Simulation summary

* stannite-type Cu2CdSnSe4, Cu-site Sc (Sc_Cu), 1/10 substitution: PBE0 calculated HOMO-LUMO gap 0.000 eV
* Hf5FeSb2 in C2/c, monoclinic: PBEsol+DMFT max. long-lived d moment (PM state) 0.361 Bohr magnetons, maximum instantaneous local moment of a d shell 1.794 Bohr magnetons
* ordered Hf0.8Zr0.2C in I4/m, tetragonal, (110) slab, 15.5-Å-thick slab: PET-OMat-S (machine-learned potential) surface energy per unit area 2.55 J/m²
* Zr3FeAl3Si2 in P-62m, hexagonal, (10-10) slab, 5.7-Å-thick slab: DFT-r2SCAN mean nearest-neighbour (NN) spacing 2.534 Å, slab thickness between the outermost nuclei 4.302 Å, separation of the closest pair of atoms 2.483 Å
* Cs2CdGeS3O in P1: DFT-HSE06 (remark: doubtful) hole eff. mass (directional harmonic avg.) 2.241 m₀
* LiSc2RuO6 in P2_1/c, monoclinic, neutral Ru vacancy (V_Ru), 40-site supercell: DFT-r2SCAN (remark: not the ground state) calculated HOMO-LUMO gap 0.000 eV
* L12 CrCo3 in Pm-3m: DFT-PBEsol (remark: doubtful) second-order elastic constant C44 219.1 GPa, maximum local spin moment 1.177 Bohr magnetons, ν_VRH 0.169
* HfVGe in P4/nmm, tetragonal, (001) slab, 14.4-Å-thick slab: DFT-r2SCAN mean nearest-neighbour (NN) spacing 2.622 Å, slab thickness between the outermost nuclei 11.95 Å, separation of the closest pair of atoms 2.583 Å
* CaMg5Se6 in C2/m, monoclinic, (010) slab, 5.9-Å-thick slab: DFT-HSE06 surface energy per unit area 0.96 J/m²
* Nb2Mo3S7Se3 in Cm, monoclinic, two-dimensional structure, 1L: optB88-vdW (remark: doubtful: it includes the strain energy of another functional's geometry) ΔH_f -0.93 eV/atom
* Ga7N3P4 in Cm, monoclinic, Ga-site Si (Si_Ga) (site 4 of 7), 1/21 substitution: SOGGA calculated HOMO-LUMO gap 0.000 eV
* Sr6MgAg, (100)-oriented slab, ~9 Å slab cut parallel to the {110} planes of the tetragonal parent structure: DFT-PBEsol density of electronic states g(E) within roughly 0.2 eV on either side of the Fermi level 1.147 states/eV per atom